Calculated properties

Formula, Case, Functional, Remark, "ETS − EIS, with the reactants adsorbed separately as the initial state [eV]"
reaction Ir(hfac)* + O* → Ir(CF3C(O)CC(CF3)O)* + OH* on Ir(111), hfac: hexafluoroacetylacetonate, rev-vdW-DF2, "this method missed its lab check; the barrier may be too low, as DFT didn't follow the whole path", 1.88
formation of CH3CH(CH3)CH3* and TaCl4* from Ta(CH3CH(CH2)CH3)Cl4* and H* on the Al termination of Al3Ta(110), -, optB88-vdW//rev-vdW-DF2, the same calculation in rev-vdW-DF2 missed its lab check; a lower minimum lies just before the saddle, 0.12
surface reaction MoF6(ads) + Al(ads) → MoF5(ads) + AlF(ads) on Mo(111), -, optB88-vdW//rev-vdW-DF2, the same calculation in rev-vdW-DF2 missed its lab check; further bonds break past the saddle, 0.65
reaction Ru(tmm)(CO)3* + O* → Ru(CH2C(CH)CH2)(CO)3* + OH* on Ru(0001), tmm: trimethylenemethane, rev-vdW-DF2, this method missed its lab check, 1.50
formation of MoO* and H2O* from MoO(OH)* and H* on Si-terminated MoSi2(10-11) (hexagonal phase), -, r2SCAN+rVV10//rev-vdW-DF2, "the same calculation in rev-vdW-DF2 missed its lab check; the barrier may be far too high, as the path may not begin at the reactant's lowest pose; only an estimate, as no saddle converged", 2.42
conversion of NH2* + O* to NH* + OH* on the Si-terminated (011) slab of RhSi in the MnP structure (unit cell with b < a < c), -, r2SCAN+rVV10//rev-vdW-DF2, the same calculation in rev-vdW-DF2 missed its lab check; the top lies below the separated reactants or products, 0.09
reaction Mo((CH3)3CNH)((CH3)3CN)(NH)* + H* → Mo((CH3)3CN)(NH)* + (CH3)3CNH2* on Mo/N-terminated β-Mo2N(001), -, RPBE//rev-vdW-DF2, -, 1.88
the reaction CH2C(O)CHC(CH2)O* + O* → CH2C(O)CHC(CH)O* + OH* on Co(0001), -, r2SCAN+rVV10//rev-vdW-DF2, the same calculation in rev-vdW-DF2 missed its lab check; its magnetic state may differ from rev-vdW-DF2's, 1.63